Q: What does RPBE ΔSCF on r2SCAN+rVV10 geometries give for a surface Cu atom (bonded to 9 Cu, and to C of the adsorbate; 0.1 Å above the adsorbate-free surface's top heavy atom; one of 6 alike) beside the adsorbed product of the step W(CO)5* → W(CO)4* + CO* (earlier: W(CO)6 dissociates at its bond to CO) on Cu(111) (clean surface) (surface coverage 1.14 nm⁻²) (remark: its lab check passed, but had no case like this; the product may have lower forms)?
A: The core-level Cu 2p3/2 binding energy (from the Fermi level, calibrated to one measured line) is 932.98 eV and the core-level Cu 2p3/2 binding-energy shift (relative to the substrate's own line) is 0.16 eV.